DFT results

Hg8S3O2SeTe2 (Pmm2) was studied in PBEsol (remark: doubtful), where its imaginary refractive index (589 nm) equals 1.156.